Computed values

Formula, Theory, Uncorrected DFT energy gap in the rock-salt (B1) phase [eV]
wurtzite LiCl, the relaxation of a second structure type (r2SCAN+rVV10), 7.33